First-principles data

Within r²SCAN, the (110) surface of PbHfO3 (Pbam) is found to have a surface formation energy of 1.07 J/m^2.